Calculated properties

Formula	Symmetry	measured	Theory	Remark	Result
orthorhombic ZrPdAl	Imma, no. 74	-	hybrid DFT (HSE06)	doubtful: a missing or small moment may come from starting with too little spin, or none	average DOS within approximately ±0.4 eV of the Fermi level 0.693 states/eV per atom
L21 Co2MnSn	-	ordered moment = 4 μB (L2_1, for Mn)	DFT (PBEsol)	-	average DOS within approximately ±0.2 eV of the Fermi level 0.326 states/eV per atom; mean magnitude of the group velocity on the Fermi surface 5.376 10⁵ m/s; spin polarization around the Fermi energy 81.82 %; maximum spin magnetic moment on a single atom 3.146 Bohr magnetons
rhombohedral ScTlS2	R-3m, no. 166	-	TPSS	-	calculated lowest direct band-gap energy E_dir 1.695 eV
orthorhombic NbRuO4	Cmmm, no. 65	-	DFT (PBEsol)	-	bulk modulus 258 GPa